First-principles data

| crystal | symmetry | system | experiment | functional | remark | result |
|---|---|---|---|---|---|---|
| NbHf3N4 | No. 139 | - | - | r2SCAN+SOC | - | density of states within about 0.2 eV of the Fermi level 0.365 states/eV per atom |
| GaAuYLi | No. 216 | - | - | MS-B86bl | - | formation energy -0.69 eV/atom |
| CdS | No. 186 | - | CdS (hexagonal, P63mc): density 4.826 g/cm³ (single crystal, 298 K) | r²SCAN | doubtful: two programs disagree under PBEsol | density 4.724 g/cm³ |
| Co3TiB | No. 221 | in the ZrCo3B lattice | - | GGA-PBEsol | - | calculated band gap 0.00 eV |
| full-Heusler Ga2IrLi | - | - | - | LDA | - | density of states within about 0.2 eV of the Fermi level 0.377 states/eV per atom; mean Fermi velocity 8.282 10⁵ m/s |
| CdZnAlIn3O8 | R3m | - | - | GGA-PBEsol | doubtful: the cell and its end members may not have kept one structure | energy of mixing from CdZnIn4O8 and CdZnAl4O8 in the R3m structure 61.86 meV/atom |
| HfCa6Se5S3 | No. 42 | - | - | HSE06 | - | calculated band gap 2.90 eV |
| AgAl3 | C2/c | - | - | PET-OMAD-S (machine-learned potential) | - | formation energy -0.01 eV/atom |
| Ni5Co | No. 123 | under uniaxial strain of -0.8% in the [110] direction | - | r²SCAN | - | volume 10.5 Å³/atom |
| Sn3SiO8 | C2 | - | - | vdW-DF-C09 | doubtful | hole mass (harmonic mean over directions) 5.744 m_e |
| chalcopyrite InCuTe2 | - | shear strain of +5.4% between the [110] and [001] directions | - | GGA-PBEsol | - | lowest optical phonon at the zone centre (negative if imaginary) 47.57 cm⁻¹ |
| ZnSnF6 | Fm-3m | - | - | LDA (VWN) | doubtful | hole mass (harmonic mean over directions) 1.151 m_e |